DFT results

Calculations on the CoCrP<sub>2</sub> (010) surface (P2<sub>1</sub>/m, #11) (6.1 Å thick) with HSE06 hybrid DFT yield a calculated bandgap of 0.00 eV.